Simulation summary

PET-OMat-S (machine-learned potential) run on SnGe2SeTe2 (P3m1) (remark: without LO-TO splitting) finished: maximum zone-center phonon frequency (no LO-TO splitting) = 172 cm⁻¹